vacuum-separated Hf0.5Zr0.5O2 (011) slab containing 10 cation planes and constructed from the non-centrosymmetric orthorhombic structure (space group Pca2_1), P_s along c, interleaved Hf and Zr atomic layers, nothing adsorbed
functional: r2SCAN+rVV10
remark: not checked against measurements; it may have no barrier to the lower form; only metastable
mean bond length in cation layer 7 (counted from the polarization's positive face): 2.125 Å
mean bond length in cation layer 8 (counted from the polarization's positive face): 2.126 Å
mean bond length in cation layer 9 (counted from the polarization's positive face): 2.132 Å
mean bond length in cation layer 10 (counted from the polarization's positive face): 2.082 Å

vacuum-separated ZrO2 (101) slab containing 8 cation planes and constructed from the non-centrosymmetric orthorhombic structure (space group Pca2_1), c as polar axis, F⁻ bound to the positive polar surface and F on O sites of the negative one, areal density 1 per 37 Å² each
functional: r2SCAN+rVV10
remark: not checked against measurements
mean bond length in cation layer 7 (counted from the polarization's positive face): 2.145 Å
mean bond length in cation layer 8 (counted from the polarization's positive face): 2.060 Å